Simulation summary

crystal; symmetry; case; theory; remark; isotropic ⁹¹Zr hyperfine coupling a [MHz]
HfZrO4; #7; fluorine-scandium pair (F(O)–Sc(Hf)), polar orthorhombic phase, Hf and Zr in alternate (001) planes, charge -1, spin 1/2, on the O site with 2 Hf and 1 Zr at a mean 2.11 Å, about C1 symmetry, nucleus: Zr with 7 O at 2.06 to 2.26 Å, 3.52 Å from the atom with the most spin; HSE06; "hardly checked against measurements for such a metal; much of the isotropic part may be the PAW potential's error; the isotropic part is numerically unsure by about 3 MHz; the orbital term is left out, and may be large; the isotropic part lacks core polarization"; -14.0